Crystal; Space group; Theory; Remark; Result
orthorhombic RuMn3Nb4; No. 47; r2SCAN; -; "Im ε_inter at ħω = 3 eV 28; Im ε_inter at ħω = 5 eV 18"
monoclinic EuB3O6; No. 15; r2SCAN; elastically unstable; "stiffness coefficient c44 74.6 GPa; stiffness coefficient c55 89.8 GPa; stiffness coefficient c66 17.0 GPa; stiffness coefficient c15 33.0 GPa; stiffness coefficient c25 16.3 GPa; stiffness coefficient c35 33.2 GPa"
orthorhombic C7H16N2O9; No. 18; r2SCAN+rVV10 shifted to the HSE06 gap; -; "threshold energy for direct absorption of 1 per micrometer 5.46 eV; theoretical absorption onset energy minus bandgap 0.31 eV; threshold energy for direct absorption of 10 per micrometer 6.43 eV; direct optical absorption coefficient α at λ = 589 nm 0.00 per μm; ideal solar cell efficiency for a 0.5 μm thick absorber with direct absorption only 0.0 %"
tetragonal Ga2NiMn; No. 123; r2SCAN; -; mean imaginary part of the interband dielectric function from 800 to 2500 nm 20